Simulation summary

Ba2CuMgSb2F14 (space group #2) by r²SCAN+U -> calculated E_g^dir 2.22 eV, calculated energy gap including spin-orbit interaction 2.22 eV
intermetallic Ti2Co3Zn2 (space group #166) by r²SCAN -> largest local spin moment inside an integration sphere 1.08 μB